Computed values

LDA run on Ge2 O6 Ti1 Zr1 [I4mm] (remark: without LO-TO splitting) finished: ω_max(Γ) = 856 1/cm
PBEsol run on Cu1 Ga1 S1 Se1 [Pmm2] (remark: without LO-TO splitting) finished: ω_max(Γ) = 320 1/cm
GFN1-xTB (tight binding) run on Al1 As1 In1 P1 [P3m1], +4.5% axial strain along [11-20] at fixed cross-section (remark: without LO-TO splitting) finished: ω_max(Γ) = 351 1/cm
PET-OMat-S (machine-learned potential) run on PtNiGeSi [P21] (remark: without LO-TO splitting) finished: ω_max(Γ) = 356 1/cm
PBE run on Al2 As1 P1 [P-4m2], (001) biaxial strain, ε∥ = +2.4%, ε⊥ = 0 (remark: without LO-TO splitting) finished: ω_max(Γ) = 377 1/cm
PBE run on gamma-VH2 [Fm-3m] (remark: without LO-TO splitting) finished: ω_max(Γ) = 1352 1/cm
PET-OMAD-S (machine-learned potential) run on Pb2Hg3Zn3S8 [P3m1] (remark: without LO-TO splitting) finished: ω_max(Γ) = 321 1/cm
MACE-MPA-0 (machine-learned potential) run on Ag1 Mn1 O2 [Cmcm] (remark: without LO-TO splitting) finished: ω_max(Γ) = 572 1/cm